Calculated properties

PET-MAD-S 1.6 (machine-learned potential) predicts that ordered Cd<sub>0.5</sub>Hg<sub>0.5</sub>Te(11-20) surface (space group R3m) (9.4 Å thin film) has a surface energy per unit area of 0.23 J m-2.

AM05 predicts that PdAl<sub>2</sub>(111) surface (space group Fm-3m) (6.9 Å thin film) has a work function of 4.03 eV.

PBEsol gives Sc<sub>3</sub>AlIn<sub>2</sub>N<sub>6</sub> (space group Pmm2) a V/N of 11.3 Å^3/atom.

PBEsol predicts that WCrSi<sub>4</sub> (space group C2/m) has a DOS near E<sub>F</sub> (about ±0.2 eV) of 0.127 states/eV per atom, a VRH shear modulus G of 187.7 GPa, an E<sub>VRH</sub> of 438.0 GPa, a Poisson's ratio (Hill) of 0.167, a longitudinal sound velocity v<sub>l</sub> (polycrystalline) of 7.819 km/s and a S-wave velocity of the polycrystalline material of 4.945 km/s.

PBEsol gives ordered K<sub>0.8</sub>Na<sub>0.2</sub>Cl(010) surface (space group Immm) (6.2 Å thin film) a calculated lowest direct band-gap energy E<sub>dir</sub> of 4.917 eV.

HSE06@PBE gives an ultrathin sheet of ordered Sb<sub>2</sub>S<sub>0.5</sub>Se<sub>0.5</sub>Te<sub>2</sub> (space group Pm) (1 monolayer) a calculated lowest direct band-gap energy E<sub>dir</sub> of 1.225 eV.

PBE gives ordered In<sub>0.8</sub>Al<sub>0.2</sub>P<sub>0.8</sub>Sb<sub>0.2</sub>(010) surface (space group Cm) (8.4 Å thin film) an electron affinity χ of 3.88 eV.

MACE-MPA-0 (machine-learned potential) predicts that CuAu-ordered In<sub>0.5</sub>Ga<sub>0.5</sub>P has a VRH shear modulus G of 36.21 GPa, an E<sub>VRH</sub> of 93.48 GPa, a highest phonon frequency at q = 0 for the cell used in the calculation of 330.2 cm-1, an excess enthalpy over a mechanical mixture of F-43m InP and F-43m GaP of 21.60 meV/atom, a Poisson's ratio (Hill) of 0.291 and a longitudinal sound velocity v<sub>l</sub> (polycrystalline) of 5.341 km/s.

PBE predicts that ordered Sn<sub>0.5</sub>Si<sub>0.5</sub>O<sub>2</sub>(110) surface (space group I4<sub>1</sub>/amd) (4.6 Å thin film) has a calculated lowest direct band-gap energy E<sub>dir</sub> of 1.790 eV.

PBEsol gives BaSrZrO<sub>4</sub> (space group Cmcm) (remark: doubtful) a harmonic mean of the directional hole effective masses of 1.826 m0.

PBE gives HfTiCSi(100) surface (space group Pmn2<sub>1</sub>) (4.6 Å thin film) a work function of 3.44 eV.

PBEsol gives a neutral Se-on-S antisite defect (site 4 of 5) in ordered W<sub>0.8</sub>Mo<sub>0.2</sub>SSe (space group Cm) (30-atom supercell, elemental reference states) (remark: doubtful: it includes the strain energy of another functional's geometry) an E<sub>f</sub> of 0.68 eV.

PBE+D3(BJ) gives an ultrathin sheet of ordered Hf<sub>0.5</sub>Zr<sub>0.5</sub>Se<sub>2</sub> (space group C2/m) (N = 3 layers) an average distance from each atom to its closest neighbor of 2.673 Å, a thickness between the outermost atoms of 15.32 Å and an average interlayer spacing of 6.068 Å.

r2SCAN gives ordered In<sub>0.5</sub>Ga<sub>0.5</sub>As(11-20) surface (space group P3m1) (4.1 Å thin film) an ionization potential of 5.67 eV.

revPBE predicts that AgAl<sub>6</sub>(11-20) surface (space group R-3) (7.5 Å thin film) has a calculated E<sub>g</sub> of 0.00 eV.

PBE+D4 gives hexagonal cesium magnesium trichloride(11-20) surface (space group P6<sub>3</sub>/mmc) (14.9 Å thin film) an ionization potential of 6.77 eV.